Computed values

Task: estimate the DFT-PBEsol result for Fe2IrRuSn4Sr2 (space group C222).
Answer: lowest optical-branch frequency at the BZ center (negative for an imaginary mode) -39.06 cm^-1